DFT results

a bilayer of MoSiGeN4 (N-Ge-N-Mo-N-Si-N from the bottom) on MoSiGeN4 (N-Si-N-Mo-N-Ge-N from the bottom) in AbBcBbA AbBcBbA stacking (stacking order: bottom → top, anions: uppercase) was studied in rev-vdW-DF2 (remark: not checked against measurements), where its energy relative to AbBcBbA BcCaCcB stacking equals 57.43 meV per unit cell and its interlayer spacing between the facing atomic planes equals 3.408 Å.
a parallel MoGe<sub>2</sub>N<sub>4</sub> bilayer halfway between AbBcBbA BcCaCcB and AbBcBbA CaAbAaC stacking (stacking order: bottom → top, anions: uppercase) was studied in HSE06-D3(BJ) on r2SCAN+rVV10 geometries (remark: not checked against measurements; sensitive to the layer spacing, which this method didn't relax), where its energy relative to AbBcBbA BcCaCcB stacking equals 21.78 meV per unit cell.